Computed values

perovskite phase of NaNbO$_3$, stress-free, space group Cc / r2SCAN+rVV10 (remark: not checked against measurements; functionals give different space groups) / mean distance between sodium and its coordinating neighbours 2.442 angstrom / shortest Na bond length 2.357 angstrom / effective coordination number (ECN) of sodium 6.3 / maximum Na displacement from the ideal position 0.37 angstrom / mean distance between niobium and its coordinating neighbours 1.959 angstrom / shortest Nb bond length 1.887 angstrom
perovskite phase of NaTaO$_3$, stress-free, space group Pnma / r2SCAN+rVV10 (remark: not checked against measurements) / mean distance between sodium and its coordinating neighbours 2.517 angstrom / shortest Na bond length 2.357 angstrom / effective coordination number (ECN) of sodium 7.7 / maximum Na displacement from the ideal position 0.17 angstrom / mean distance between tantalum and its coordinating neighbours 1.979 angstrom / shortest Ta bond length 1.978 angstrom